First-principles data

ilmenite-type CaSnO$_3$(10-14) on top of tetragonal BaWO$_4$(001) was studied in r²SCAN+rVV10 with HSE06 band edges, where its hole barrier from CaSnO$_3$ into BaWO$_4$ equals 0.593 eV and its electron barrier from BaWO$_4$ into CaSnO$_3$ equals -0.820 eV.
Within DFT-r2SCAN, TiNi4IrAl2 (space group I4/mmm) (partner: Cu(001), face: (0 0 1)) is found to have a r2SCAN work of adhesion to Cu(001) of 4.30 J m⁻² and a ratio of work of adhesion to work of cohesion for the interface with Cu(001) (DFT-r2SCAN) of 1.23.